{"formula": "β-Si3N4(0001) surface terminated with 6.0 NH2 and 6.0 NH per nm²", "case": "band of the wag of NH2 bonded to two Si (mixed with the twist of NH2 bonded to two Si; one mode per cell) at the reacting site before the step N-MoCl4* + NH3 → N-MoCl3(NH2)* + HCl (earlier: MoCl5 binds at N-H and loses Cl as HCl; one surface proton had also moved), supercell cross-section 1.5 nm²", "xc": "rev-vdW-DF2", "remark": "not checked against measurements", "infrared intensity I⊥ (per cell, field perpendicular to the surface plane) [km/mol]": 11}
{"formula": "α-cristobalite SiO2(101) with 4.9 single silanols per nm²", "case": "band of the Si-O stretch of OH bonded to Si (mixed with the motion of the slab's own bonds; 2 modes per cell) at the reacting site before the step O-HfCl3* + iPrOH → O-HfCl2(OiPr)* + HCl (earlier: HfCl4 binds at O-H and loses Cl as HCl), 1.6 nm² cell", "xc": "rev-vdW-DF2", "remark": "not checked against measurements", "infrared intensity I⊥ (per cell, field perpendicular to the surface plane) [km/mol]": 2.4}
{"formula": "hydroxylated (-111) face of monoclinic-phase HfO2 with singly coordinated OH at 2.3 nm⁻² and bridging OH at 2.3 nm⁻²", "case": "band of the Hf-O stretch of OH bonded to two Hf (mixed with the bend of OH bonded to two Hf; the higher in wavenumber of 2 such; one mode per cell) at the reacting site before the step O-H* + O-Hf(OH)3* → (O)2Hf(OH)2* + H2O (earlier: HfCl4 binds at O-H and loses Cl as HCl, then H2O replaces the grafted group's Cl with OH, releasing HCl (three times)), supercell cross-section 1.3 nm²", "xc": "r²SCAN+rVV10", "remark": "not checked against measurements; less sure, as it couples to atoms that were held", "infrared intensity I⊥ (per cell, field perpendicular to the surface plane) [km/mol]": 27}
{"formula": "Ir(111), with a quarter layer of O in fcc hollows (2×2)", "case": "band of the antisymmetric Ru-C stretch of CH bonded to two C and Ru (mixed with the skeletal bend at Ru bonded to 10 C; skeletal bend at C bonded to three C and Ru; the higher in wavenumber of 2 such; one mode per cell) at the reacting site after the step Ru(EtCp)2 → C14H17Ru* + H* (Ru(EtCp)2 dissociates at a C-H bond of an ethyl's CH3), 1.0 nm² cell", "xc": "r²SCAN+rVV10", "remark": "not checked against measurements; the product may have lower forms", "infrared intensity I⊥ (per cell, field perpendicular to the surface plane) [km/mol]": 1.3}
{"formula": "otherwise H-passivated (110) surface of Si", "case": "band of the torsion of SiH bonded to Si (mixed with the bend of H bonded to two Si; one mode per cell) at the reacting site after the step SiH3* → SiH* + H2(g) (at two bonded surface atoms (Si-SiH3 and Si-H)), supercell cross-section 1.3 nm²", "xc": "DFT (PBEsol)", "remark": "not checked against measurements; the product may have lower forms", "infrared intensity I⊥ (per cell, field perpendicular to the surface plane) [km/mol]": 0.7}
{"formula": "bare Ru(0001)", "case": "band of the antisymmetric C-H stretch of CH3 bonded to C (2 modes per cell) at the reacting site after the step EtSH → SEt* + H* (EtSH dissociates at a bond to H), 1.0 nm² cell", "xc": "rev-vdW-DF2", "remark": "not checked against measurements; the product may have lower forms", "infrared intensity I⊥ (per cell, field perpendicular to the surface plane) [km/mol]": 5.9}
{"formula": "amorphous InGaZnO4 surface with 6.9 OH groups per nm²", "case": "band of the torsion of OH bonded to Ga (mixed with the Ga-O stretch of O bonded to two Ga and two Zn; one mode per cell) at the reacting site before the step O-H* + O-ZnEt* → (O)2Zn* + C2H6 (earlier: ZnEt2 binds at O-H and loses Et as C2H6), supercell cross-section 1.2 nm²", "xc": "r²SCAN+rVV10", "remark": "not checked against measurements; one small patch, and a learned potential made the glass", "infrared intensity I⊥ (per cell, field perpendicular to the surface plane) [km/mol]": 5.0}